First-principles data

formula	symmetry	system	theory	remark	result
the reaction cyclo[CH2CH2CH2CH2CH2]* → cyclo[CH2CH2CH2CH2CH]* + H* on Al-terminated RuAl(100)	-	-	rev-vdW-DF2	-	transition-state C–H bond length for the bond being broken 1.54 Å; imaginary frequency of the transition state (magnitude, rigid slab) 1278 cm^-1; net Bader charge of the adsorbate at the transition state -0.70 e; ΔE$_{ZPE}$‡ for the forward reaction -0.18 eV
As replacing Si at the coincidence interface between Si-terminated CoSi$_2$(111) and Si-terminated 3C-SiC(111)	-	1 solute per 1.10 nm², 9:13 surface unit cell match, twist angle 13.9°, SiC strain 1.5% and 1.5%	r²SCAN	not checked against measurements; an idealized interface, with no sites tried inside the SiC	free surface segregation energy, bulk CoSi$_2$ substitutional site → CoSi$_2$ fracture surface (negative when surface-bound) -1.51 eV
gaseous MoF5(SH)	-	name: pentafluoro(sulfanyl)molybdenum	B2GP-PLYP-D3(BJ)//ωB97X-D3(BJ)	not checked against measurements	vertical ionization energy 11.14 eV; adiabatic ionisation potential (AIP) for forming the rearranged cation 10.22 eV; VEA 3.11 eV; adiabatic electron affinity (AEA) 3.94 eV; vertical detachment energy of the anion 4.20 eV
rhombohedral indium gallium zinc oxide	No. 160	As substituting for Ga (As$_{\mathrm{Ga}}$), ordered structure, charge state +2, phonon-carrier scattering neglected, defect concentration 1×10²⁰ cm⁻³, directionally averaged	PBEsol (partly with r²SCAN force constants) + T-matrix and Boltzmann transport	the same calculation in r2SCAN missed its lab check on dopants that give free carriers; the defect's scattering is probably a little low; the real, disordered material conducts heat much less well	LTC at 300 K with the defect modelled solely by changes in interatomic force constants 21.0 W m⁻¹ K⁻¹
surface reaction Ta(CH$_3$)$_2$_ads → Ta(CH$_3$)_ads + CH$_3$_ads on Al$_3$Ta(110), Al termination	-	-	RPBE//rev-vdW-DF2	the saddle has no imaginary mode on a rigid slab	activation barrier relative to the adsorbed reactant 0.86 eV
a-TiO$_2$ (4.1 OH/nm²)	-	reaction O-H* + MoO2Cl2 → O-MoO2Cl* + HCl at a full inhibitor layer of acetylacetone (enol) (bound by Hacac + OH* → C5H7O2* + H2O; 2.0 per nm²), less one molecule per cell,, 1.46 nm² surface unit cell	r²SCAN+rVV10	not checked against measurements; from a constrained structure, not a true saddle; one patch of a glass that a learned potential made	apparent barrier (transition state vs. separated reactants) -0.41 eV; activation barrier relative to the adsorbed state 0.72 eV; E$_{TS}$(inhibited) − E$_{TS}$(uninhibited), each at its best site 0.46 eV
gaseous RuCl2(CO)2⁺	-	doublet, cation of: dicarbonyldichlororuthenium	PBE0-D3(BJ)//ωB97X-D3(BJ)	a ground state's spin is unsure	quartet-state electronic energy with respect to the doublet state 0.06 eV
conversion of acac* and O* into CH$_3$C(O)CHC(CH$_2$)O* and OH* over Ru(10-15)	-	acac: acetylacetonate	r²SCAN+rVV10//rev-vdW-DF2	not checked against measurements	reaction energy with each species adsorbed separately 0.00 eV
alpha-quartz silica	No. 154	Cu substituting for Si (Cu$_{\mathrm{Si}}$), total spin moment of 4 μB in the +1 charge state and 3 μB in the 0 charge state	HSE	the same atoms are lower as another defect; such energies were too low in their lab check	vertical PL energy, conduction band electron captured by the defect at q = +1 5.88 eV; vertical hole photoionization energy of the defect in charge state +1 1.94 eV
amorphous oxide of In and Zn in the atomic ratio 1:3	-	Zn atom (bonded to 4 O; 3.95 Å from the defect) at an O vacancy (charge +2; the missing O was bonded to 2 In and 2 Zn; nearest metals In at 2.2 Å, Zn at 2.5 Å, Zn at 2.5 Å, In at 2.7 Å and In at 3.2 Å)	r²SCAN	not checked against measurements; a learned potential made the glass; without the cell's charged background, about 0.2 eV higher per unit of positive charge; with the core hole its sign may differ	Zn 1s binding energy shift without final-state effects, relative to the Zn average in the defect-free film 0.08 eV; change in the atom's initial-state Zn 1s binding energy on introducing the defect 0.11 eV
gas-phase dissociative ionization e⁻ + In(C5Me5) → In⁺ + C5Me5 + 2 e⁻	-	-	r²SCAN-D4//ωB97X-D3(BJ)	not checked against measurements	0 K thermochemical threshold energy 8.64 eV
perovskite modification of SrTiO$_3$	-	(001) film at +3% biaxial strain, space group Ima2, pseudocubic axes a ≤ b	DFT-LDA	not checked against measurements; omits the quantum motion that keeps real SrTiO3 non-polar	mean polar displacement Δ_Ti along a 0.133 Å; mean polar displacement Δ_Ti along b 0.133 Å; polar displacement parallel to c averaged over titanium sites 0.000 Å
freestanding (11-20)-oriented film of wurtzite AlN (P63mc, 10 cation layers thick)	-	1 HF adsorbed on each surface per 27 Å² cell	LDA on r²SCAN+rVV10 geometries	not checked against measurements	γ$_{surf}$ (mean of both faces, relative to the crystal and free HF at 0 K) 0.64 J m-2; relative energy (bulk P63mc wurtzite plus free HF at 0 K set to zero) 106.7 meV per cation; mean HF uptake energy per molecule, relative to the adsorbate-free film (negative if downhill) -3.233 eV
the aqueous cleavage of the Si-N bond of Si(NH2)3-NHSiF3 (a cluster model of silicon nitride) by H3PO4	-	3 further explicit waters, etchant at 1 mol/L, associative path	PBE0-D3(BJ)/SMD//B3LYP-D4	this method missed its lab check	Gibbs free energy of association of the separated reactants into the reactant complex at 25 °C -16.1 kJ mol⁻¹; G(TS1) − G(separated reactants) for Si–O formation at 25 °C 20.7 kJ mol⁻¹; free energy of intermediate 1 (adduct) at 25 °C with respect to the separated reactants 18.7 kJ mol⁻¹; G$_{rel}$ of the 2nd TS (3 H transfers, T = 25 °C, zero at isolated reactants) 14.1 kJ mol⁻¹; ΔG(separated reactants → adduct Int2) at 25 °C -47.1 kJ mol⁻¹; Gibbs free energy of TS3 (H transfer) relative to the separated reactants at 25 °C 8.9 kJ mol⁻¹
amorphous oxide of In and Ga in the atomic ratio 3:1	-	O atom (bonded to 2 In and 1 Ga; 3.41 Å from the defect) at interstitial H (charge -1; as a hydroxyl; nearest metals In at 2.5 Å, In at 2.7 Å, In at 2.7 Å, In at 2.7 Å and In at 2.8 Å)	LAK on r²SCAN geometries	such values missed their lab check; a learned potential made the glass; it may ionize in a larger cell; metals trap two of the electrons, and in HSE06 such forms are almost never as stable as charge +1	¹⁷O quadrupolar coupling constant C_Q 4.00 MHz
gaseous Ru(allyl)2(CO)2	-	name: bis(allyl)dicarbonylruthenium	binary-encounter-Bethe (BEB) theory on Hartree-Fock orbitals with an ωB97M-V threshold	not checked against measurements; Hartree-Fock's electronic state may differ from DFT's	electron-impact TICS at 10 eV 0.403 Å²; electron-impact TICS at 12 eV 1.41 Å²; electron-impact TICS at 15 eV 3.50 Å²; electron-impact TICS at 20 eV 8.01 Å²; electron-impact TICS at 30 eV 15.7 Å²; electron-impact TICS at 50 eV 22.5 Å²
gaseous MoCl(CO)	-	name: carbonylchloromolybdenum	binary-encounter-Bethe (BEB) theory on Hartree-Fock orbitals with an ωB97M-V threshold	not checked against measurements; Hartree-Fock's electronic state may differ from DFT's	σ$_{max}$ (total electron-impact ionization) 10.9 Å²; electron impact energy at maximum σ$_{ion}$ 74 eV
amorphous InGaZnO_x (In/Ga/Zn molar ratio 2/1/2)	-	O atom (bonded to 2 In and 1 Zn; to 3 In and 1 Zn without the defect; 3.57 Å from the defect) at interstitial H (charge -1; as a hydroxyl; nearest metals In at 2.6 Å, Zn at 2.7 Å, In at 2.7 Å, In at 2.7 Å and In at 2.8 Å)	HSE06 on r²SCAN geometries	such values missed their lab check; a learned potential made the glass; it may ionize in a larger cell; metals trap two of the electrons, and in HSE06 such forms are almost never as stable as charge +1; includes a lasting rearrangement of the glass; the sign means little, as η is near 1	¹⁷O quadrupolar coupling constant C_Q 2.50 MHz
pseudomorphic Hf on Ti(0001)	-	-	rev-vdW-DF2	the same calculation in r2SCAN+rVV10 missed its lab check on wetting; the slab's magnetism may be an artefact	formation energy per atom of monolayer 1 relative to the unstrained bulk metal (negative = wetting) 0.15 eV; formation energy per atom of monolayer 2 relative to the unstrained bulk metal 0.26 eV; formation energy per atom of monolayer 3 relative to the unstrained bulk metal 0.20 eV; Δγ = (E$_{ML}$/sub − E$_{sub}$ − N E$_{bulk}$)/A 0.32 J m-2; −E$_{ads}$ per atom for the first monolayer, relative to free atoms (positive = bound) 6.33 eV; energy of the substrate-capped first monolayer relative to the uncapped overlayer, per film atom 0.16 eV
vacancy of O at the head-to-tail 90° domain wall on (011) in polar orthorhombic (Pca21) HfO2	-	a twin that exchanges b and c, by the operation (a,c,b), charge +2, defect at (0.25, 0.75, 0.75) of the non-polar parent's cell, 3-fold O site, one defect per 74 Å² of wall, wall moving with oxygen staying in its cation tetrahedron	LDA on r²SCAN+rVV10 geometries	not checked against measurements	domain-wall propagation barrier in the absence of the defect, at equal wall area 0.088 eV
PF$_3$(ads) → PF$_2$(ads) + F(ads) on the Rh(211) surface	-	-	optB88-vdW//rev-vdW-DF2	the same calculation in rev-vdW-DF2 missed its lab check	activation barrier relative to the adsorbed reactant 0.68 eV; energy of the activated complex relative to the reactant in the gas phase -1.17 eV
gas-phase reaction Mg(iPr-amd)2 + HF → MgF(iPr-amd) + HiPr-amd	-	iPr-amd: N,N'-diisopropylacetamidinato	r²SCAN-D4//PBE0-D3(BJ)	not checked against measurements	ΔH$_{rxn}$ at 298 K -9.6 kJ mol⁻¹
an isolated pair of neutral H and Si atoms	-	lowest electronic state found, head-on collision, by centre-of-mass energy	scalar-relativistic LDA	not checked against measurements	turning-point distance for a collision energy of 1000 eV 0.1094 Å
Cl at the Σ3 (112)[1-10] coherent twin boundary in bcc Mo	-	replacing Mo, 1.37 solute atoms per nm²	r²SCAN	-	minimum Cl-Mo distance 2.42 Å; Bader partial charge on the Cl solute -0.80 e; solute-induced expansion normal to the boundary (relative to the clean boundary) 0.01 Å
intermediate in the aqueous cleavage of the Si-F bond of Si(OH)F2-F by OH⁻	-	3 further explicit waters, etchant at 1 mol/L, associative path; at this point: adduct	ωB97M-V/SMD//B3LYP-D4	-	Wiberg index of the scissile Si–F bond to the leaving group 0.58; q$_{IAO}$(central Si) 1.99 e; charge of the departing F atom in the intrinsic atomic orbital basis -0.61 e
cubic silicon	No. 227	interstitial Cr at the 90° Shockley partial, Burgers vector 1/6⟨112⟩, line along ⟨110⟩, glide plane (111), core structure: glide set, with the double-period reconstruction, one defect per 15.4 Å of line	r²SCAN	this method missed its lab check	binding energy to the dislocation (positive = attractive) at a Fermi level 0.07 eV above the VBM 0.40 eV; binding energy to the dislocation (positive = attractive) at a Fermi level 0.59 eV above the VBM 0.40 eV
InGaZnO4 (R3m) with Ge on 25% of the Ga sites (3.1×10²¹ cm⁻³)	-	crystal with Ga and Zn in separate layers, periodic array of neutral dopants, at the undoped r2SCAN lattice, no spin-orbit coupling	TASK on r²SCAN geometries	the same calculation in HSE06 missed its lab check	electron optical mass parallel to c for the rigid-band host at equal carrier concentration 1.07 m_e; optical effective mass normal to c of the undoped host at the same electron density in the rigid-band approximation 0.549 m_e
amorphous InGaZnO_x (In/Ga/Zn molar ratio 3/2/1)	-	O atom (bonded to 3 In and 1 Ga at 1.94 to 2.28 Å), undefected host, quenched structure no. 2	r²SCAN	such values missed their lab check; a learned potential made the glass	¹⁷O quadrupolar coupling constant C_Q -2.63 MHz; electric field gradient asymmetry parameter 0.67
S at a Si site of the [001] Σ5 (310) symmetric tilt grain boundary in C1 (CaF2-type) CoSi$_2$	-	one solute per 0.89 nm² of boundary area	RPBE	not checked against measurements	energy of the solute at its most stable segregation site minus that on a substitutional site in bulk CoSi$_2$ -1.25 eV
ion-pair production in the gas phase (e + Sb(SH)$_2$ → Sb(SH)⁺ + SH⁻ + e)	-	-	ωB97M-V//ωB97X-D3(BJ)	not checked against measurements	0 K thermochemical threshold energy 8.04 eV
clean (001) surface of C54-TiSi$_2$	-	tricarbonyl(trimethylenemethane)ruthenium adsorbed on a full inhibitor layer of acetylacetone (enol) (bound by Hacac → C5H7O2* + H*; 2.6 per nm²), 1.57 nm² slab cell, gas phase at 10 Pa	transition-state theory on rev-vdW-DF2//r²SCAN+rVV10	not checked against measurements; the slab has a lower form; with estimated vibrations	log₁₀ of the equilibrium fractional surface coverage of the undissociated molecule at 250 °C, reactions excluded -9.4
reactant complex (RC) for the ligand-exchange reaction PtCl2(CO)2 + SiH3N(CH3)2 → Pt(N(CH3)2)Cl(CO)2 + SiH3Cl in the gas phase	-	singlet spin state	ωB97M-V//ωB97X-D3(BJ)	not checked against measurements	enthalpy relative to the separated reactants at 298 K -29.5 kJ mol⁻¹